| crystal | space group | case | method | remark | formation enthalpy [eV/atom] |
|---|---|---|---|---|---|
| YPt2Ge | P63/mmc | - | HSE06 | doubtful: it includes the strain energy of another functional's geometry | -1.14 |
| Hf₃Ta₃Zr₂V | R3 | - | PET-OMat-S (machine-learned potential) | - | 0.11 |
| YLuO₃ | R-3 | - | r2SCAN | - | -3.83 |
| Mg₂GaAl₃O₈ | R3m | - | WC | doubtful: it includes the strain energy of another functional's geometry | -2.84 |
| BaPd2Ge | P63/mmc | - | BLYP | doubtful: it includes the strain energy of another functional's geometry | -0.64 |
| HgZn₄S₃Te₂ | Cm | - | r²SCAN+rVV10+SOC | doubtful: it includes the strain energy of another functional's geometry | -0.67 |
| MnAgIn₂Se₄ | I-42m | - | PBEsol | - | -0.31 |
| MgTbNi | Cmcm | - | r2SCAN | doubtful: it includes the strain energy of another functional's geometry | -0.32 |
| TiNiSnS₃ | P2₁/m | 2D form, 1 layer thick | r2SCAN | doubtful: it includes the strain energy of another functional's geometry | -0.85 |
| Cu₃In₂ | P-3m1 | - | vdW-DF3-opt1 | doubtful: it includes the strain energy of another functional's geometry | 0.04 |
| KTlS | P21/m | - | SevenNet-0 (machine-learned potential) | - | -0.76 |
| In7GaSe5S3 | Pm | - | r²SCAN+D3(BJ) | - | -0.70 |
| Ru₆Pt | R-3m | - | optB88-vdW | doubtful: it includes the strain energy of another functional's geometry | 0.10 |
| Nb2V3Ru | Cmmm | - | PBEsol | - | -0.13 |
| Y₃CoAl₃Sn₂ | P-62m | - | rMS-RPBEl | doubtful: it includes the strain energy of another functional's geometry | -0.65 |
| Mg₇In₂ | P-31m | - | SevenNet-0 (machine-learned potential) | - | -0.04 |
| HfTi₂Ga₂ | P4/mbm | - | PET-MAD-S 1.6 (machine-learned potential) | - | -0.49 |
| Ba₃In₂BiSb₃ | Cm | - | AM05 | doubtful: it includes the strain energy of another functional's geometry | -0.76 |
| LiAgCuTaTe₄ | P222 | - | LDA | - | -0.33 |
| ZrTiV₂N₄ | R-3m | - | OFR2 | doubtful: it includes the strain energy of another functional's geometry | -1.55 |
| Ca₄HfNb₃N₈ | R-3m | - | optB86b-vdW | doubtful: it includes the strain energy of another functional's geometry | -1.53 |
| Rb₂Na₃Br₅ | C2/m | - | PET-OMat-S (machine-learned potential) | - | -1.75 |
| MgLaSc2Pd4 | R-3m | - | BEEF-vdW | doubtful: it includes the strain energy of another functional's geometry | -0.77 |
| Cu₂SiS₃ | Fdd2 | - | r²SCAN+D3(BJ)-ATM | doubtful: it includes the strain energy of another functional's geometry | -0.60 |
| K₂OsO₂F₄ | C2/m | - | LDA | doubtful: it includes the strain energy of another functional's geometry | -2.23 |
| CsRbOsO₄ | I-4 | - | MS2 | doubtful: it includes the strain energy of another functional's geometry | -1.36 |
| CaMg₃C₆ | Pm | - | PET-MAD-S 1.6 (machine-learned potential) | - | -0.06 |
| BiSbOS2 | Cmc21 | - | r2SCAN | - | -0.65 |
| Mg2Rh | Cmcm | - | PBEsol | - | -0.34 |
| V2Mn3Al | P4/mmm | - | MACE-MPA-0 (machine-learned potential) | - | -0.32 |
| Rb₂MnHgCl₆ | R-3 | - | PBEsol | not the ground state | -1.35 |
| NaLiCuF6 | P312 | - | r2SCAN | - | -2.13 |